1. C (space group Fd-3m), As on C's site next to a vacancy of C, net spin 1 μB at charge 0 and 0 μB at charge -1: DD-r2SCAN + one-dimensional multiphonon theory with HSE06 coupling (remark: from an extrapolated curve; other routes probably dominate; such values missed their lab check badly, and real capture can be far faster) hole trapping cross-section at 300 K, direct multiphonon mechanism, trap charge -1 before capture 1.7e-23 cm²
2. anatase (TiO$_{2}$), missing titanium atom (V$_\text{Ti}$), net spin 2 μB at charge 0 and 1 μB at charge -1, in a metastable form at charge 0: DD-r2SCAN + one-dimensional multiphonon theory with HSE06 coupling (remark: one charge is never the lowest (negative U); one vibration describes it poorly; the host also self-traps holes; from an extrapolated curve; such values missed their lab check badly, and real capture can be far faster) hole trapping cross-section at 300 K, direct multiphonon mechanism, trap charge -1 before capture 2.7e-14 cm²
3. 4H-SiC, boron substituting for carbon adjacent to magnesium substituting for silicon (B$_\text{C}$–Mg$_\text{Si}$), on the quasi-cubic site of C and the quasi-cubic site of Si, net spin 0 μB at charge -1 and 1 μB at charge -2, in a metastable form at charge -1: r2SCAN + one-dimensional multiphonon theory with HSE06 coupling (remark: other routes probably dominate; such values missed their lab check badly, and real capture can be far faster) direct NMP electron capture cross section, 300 K, charge state -1 7e-20 cm²
4. hexagonal La2O3 (space group P-3m1), C on O's site, net spin 2 μB at charge +2 and 1 μB at charge +1: r2SCAN + one-dimensional multiphonon theory with HSE06 coupling (remark: one charge is never the lowest (negative U); from an extrapolated curve; other routes probably dominate; such values missed their lab check badly, and real capture can be far faster) direct NMP electron capture cross section, 300 K, charge state +2 9.2e-17 cm²
5. beta-Si$_{3}$N$_{4}$, carbon substituting for silicon adjacent to a missing nitrogen atom (C$_\text{Si}$–V$_\text{N}$), on the N site with 3 Si neighbours at a mean 1.74 Å, net spin 0 μB at charge -1 and 1 μB at charge -2, in a metastable form at charge -1: HSE06 + one-dimensional multiphonon theory (remark: depends on where the coupling is taken; such values missed their lab check badly, and real capture can be far faster) direct NMP electron capture cross section, 300 K, charge state -1 2.2e-20 cm², direct NMP electron capture cross section, 150 K, charge state -1 2.6e-21 cm², direct NMP electron capture cross section, 450 K, charge state -1 7.9e-20 cm², C$_{n}$ (300 K, direct multiphonon capture, defect charge q = -1 before capture) 3e-13 cm³/s, E$_{σ}$ for electron capture near 300 K, initial charge state q = -1 0.08 eV
6. quartz (SiO$_{2}$) (space group P3$_{2}$21, #154), zirconium substituting for silicon adjacent to a missing silicon atom (Zr$_\text{Si}$–V$_\text{Si}$), net spin 0 μB at charge 0 and 1 μB at charge -1: DD-r2SCAN + one-dimensional multiphonon theory with HSE06 coupling (remark: a lower electronic state was found; the carrier changes its orbital on the way; one vibration describes it poorly; near or past the s-wave limit, so it only shows fast capture; such values missed their lab check badly, and real capture can be far faster) hole trapping cross-section at 300 K, direct multiphonon mechanism, trap charge -1 before capture 7.3e-13 cm²
7. zinc-blende SiGe, gold substituting for silicon (Au$_\text{Si}$), an ordered alloy, net spin 2 μB at charge +1 and 1 μB at charge 0: HISS + one-dimensional multiphonon theory with HSE06 coupling (remark: the spin is unsure; from an extrapolated curve; such values missed their lab check badly, and real capture can be far faster) hole trapping cross-section at 300 K, direct multiphonon mechanism, trap charge 0 before capture 2.5e-14 cm²
8. monoclinic HfO2 (space group P21/c), S on O's site next to a vacancy of O, on the O site with 3 Hf neighbours at a mean 2.08 Å and the O site with 3 Hf neighbours at a mean 2.08 Å, net spin 1 μB at charge +3 and 0 μB at charge +2, in a metastable form at charge +3: HISS + one-dimensional multiphonon theory with HSE06 coupling (remark: it has rearranged away from the named sites; one charge is never the lowest (negative U); the host also self-traps holes; other routes probably dominate; the repulsion is overstated; depends on where the coupling is taken; such values missed their lab check badly, and real capture can be far faster) hole trapping cross-section at 300 K, direct multiphonon mechanism, trap charge +2 before capture 1.5e-21 cm²
9. InGaZnO4 (space group P2/m), Sn on In's site next to a vacancy of Zn, with its cations ordered, on the In site with 6 O neighbours at a mean 2.19 Å, net spin 1 μB at charge 0 and 0 μB at charge -1: HSE06 + one-dimensional multiphonon theory (remark: one charge is never the lowest (negative U); the carrier changes its orbital on the way; such values missed their lab check badly, and real capture can be far faster) direct NMP electron capture cross section, 300 K, charge state 0 1.7e-18 cm², direct NMP electron capture cross section, 150 K, charge state 0 5.4e-19 cm², direct NMP electron capture cross section, 450 K, charge state 0 3.4e-18 cm², C$_{n}$ (300 K, direct multiphonon capture, defect charge q = 0 before capture) 4.1e-11 cm³/s, E$_{σ}$ for electron capture near 300 K, initial charge state q = 0 0.05 eV
10. monoclinic ZrO2 (space group P21/c), interstitial N, net spin 0 μB at charge +1 and 1 μB at charge 0, in a metastable form at charge +1: HISS + one-dimensional multiphonon theory with HSE06 coupling (remark: a lower electronic state was found; one charge is never the lowest (negative U); the carrier changes its orbital on the way; one vibration describes it poorly; the host also self-traps holes; such values missed their lab check badly, and real capture can be far faster) hole trapping cross-section at 300 K, direct multiphonon mechanism, trap charge 0 before capture 7.2e-19 cm²
11. zinc-blende GaAs (space group F-43m), O on As's site next to a vacancy of As, net spin 0 μB at charge +2 and 1 μB at charge +1, in a metastable form at charge +2: HISS + one-dimensional multiphonon theory with HSE06 coupling (remark: one charge is never the lowest (negative U); from an extrapolated curve; such values missed their lab check badly, and real capture can be far faster) hole trapping cross-section at 300 K, direct multiphonon mechanism, trap charge +1 before capture 1.5e-15 cm²
12. rutile GeO$_{2}$ (space group P4$_{2}$/mnm, #136), cobalt substituting for germanium (Co$_\text{Ge}$), net spin 1 μB at charge 0 and 0 μB at charge -1: DD-r2SCAN + one-dimensional multiphonon theory with HSE06 coupling (remark: a lower electronic state was found; other routes probably dominate; depends on where the coupling is taken; such values missed their lab check badly, and real capture can be far faster) hole trapping cross-section at 300 K, direct multiphonon mechanism, trap charge -1 before capture 5.2e-16 cm²
13. zinc-blende InP (space group F-43m), P on In's site, net spin 0 μB at charge +2 and 1 μB at charge +1: r2SCAN + one-dimensional multiphonon theory with HSE06 coupling (remark: from an extrapolated curve; such values missed their lab check badly, and real capture can be far faster) hole trapping cross-section at 300 K, direct multiphonon mechanism, trap charge +1 before capture 1.1e-16 cm²
14. α-Al$_{2}$O$_{3}$ (space group R$\bar{3}$c, #167), interstitial copper atom (Cu$_\text{i}$), net spin 1 μB at charge 0 and 0 μB at charge -1, in a metastable form at charge -1: r2SCAN + one-dimensional multiphonon theory with HSE06 coupling (remark: one charge is never the lowest (negative U); from an extrapolated curve; such values missed their lab check badly, and real capture can be far faster) direct NMP electron capture cross section, 300 K, charge state 0 2.1e-14 cm²
15. wurtzite AlN, hafnium substituting for aluminum adjacent to a missing nitrogen atom (Hf$_\text{Al}$–V$_\text{N}$), net spin 1 μB at charge +1 and 2 μB at charge 0: r2SCAN + one-dimensional multiphonon theory with HSE06 coupling (remark: other routes probably dominate; such values missed their lab check badly, and real capture can be far faster) direct NMP electron capture cross section, 300 K, charge state +1 2.9e-21 cm²
16. c-Si, bismuth at a substitutional site adjacent to a native silicon interstitial (Bi$_\text{Si}$–Si$_\text{i}$), net spin 0 μB at charge +1 and 1 μB at charge 0, in a metastable form at charge 0: DD-r2SCAN + one-dimensional multiphonon theory with HSE06 coupling (remark: from an extrapolated curve; such values missed their lab check badly, and real capture can be far faster) direct NMP electron capture cross section, 300 K, charge state +1 5e-15 cm²